Sr2HfPbO6 (P21/c), (010) surface, 11.8 Å film / HSE06 hybrid DFT / calculated smallest direct gap: 3.393 eV
Ti4AuSbN2 (P-6m2), Sn substituting for Sb, 1 in 4 / r2SCAN meta-GGA / cell parameter a: 3.114 angstrom / c: 13.24 angstrom / ⟨dNN⟩ (dopant site, 12-fold coordination): 3.000 angstrom / relative change in volume per atom: -0.151 %
Ca-Pt-In compound Ca2Pt2In (C2/c), (100) face, 14.5 Å film / DFT (PBEsol) / electronic DOS in a window of about ±0.2 eV centered on the Fermi energy: 0.478 states/eV per atom
HfTi2MoN4 (hafnium titanium molybdenum nitride) (P2/m) / r2SCAN meta-GGA / mean separation ⟨d⟩ between titanium and its 6 closest neighbors: 2.147 angstrom / mean separation ⟨d⟩ between hafnium and its 6 closest neighbors: 2.177 angstrom
ordered Sr0.5Ca1.5Zn (P4mm), (110) face, 7.9 Å film / HSE06 hybrid DFT / WF: 2.86 eV
CsTiTe2 (cesium titanium telluride) (C2/c), (001) face, 8.8 Å film / DFT (PBEsol) / maximum local spin moment: 0.853 μ_B
Au2HgSiSTeSe2 (Cm) / DFT (PBEsol) / calculated E_gap: 0.00 eV
Cr-Pd-Bi compound CrPd12Bi3 (P4/mmm), neutral palladium-on-bismuth antisite defect (site 2 of 2), 32-atom cell / BEEF-vdW / electronic DOS in a window of about ±0.4 eV centered on the Fermi energy: 0.806 states/eV per atom / DOS spin polarization near EF: 27.83 % / total spin moment per cell: 6.877 μ_B / maximum local spin moment: 3.352 μ_B